DFT results

| Compound | Space group | Functional | Volume [Å³/atom] |
|---|---|---|---|
| WMoS4 | C2/m | SevenNet-l3i5+D3(BJ) (machine-learned potential) | 17 |